GGA-PBEsol gives AlCo5 in P4/mmm (remark: without LO-TO splitting) a maximum zone-center phonon frequency (no LO-TO splitting) of 332 cm⁻¹.
GGA-PBEsol gives Ni2W in C2/m a lowest q = 0 optical phonon frequency ν_opt (minus sign if imaginary) of 136.5 cm⁻¹.